DFT results

Task: estimate the optB88-vdW//r2SCAN+rVV10 result for methoxo(methyl)bis(methylcyclopentadienyl)hafnium adsorbed on bare a-HfO2 (1.19 nm² surface unit cell) (remark: not checked against measurements; crowded by its periodic images; one patch of a glass that a learned potential made; the adsorbed molecule has a nearly broken bond).
Answer: molecular adsorption energy, E(surface + molecule) − E(surface) − E(molecule) -2.79 eV

Q: What does transition-state theory on rev-vdW-DF2//r2SCAN+rVV10 give for H2 adsorbed on amorphous WO3 with 4.1 OH per nm² (a model of tungsten's native oxide), carrying the product of O-H* + Ru(EtCp)(NC4H4) → O-Ru(EtCp)* + pyrrole (1.46 nm² surface unit cell) (remark: not checked against measurements; includes a rearrangement of the surface; one patch of a glass that a learned potential made; the reference surface relaxed to a lower form)?
A: The activation energy for molecular desorption from the Arrhenius equation at 250 °C is 0.32 eV, the 150 °C rate constant for desorption as the intact molecule, as log10(k/s⁻¹) is 11.5, the 250 °C rate constant for desorption as the intact molecule, as log10(k/s⁻¹) is 12.2, the 350 °C rate constant for desorption as the intact molecule, as log10(k/s⁻¹) is 12.7 and the 450 °C rate constant for desorption as the intact molecule, as log10(k/s⁻¹) is 13.0.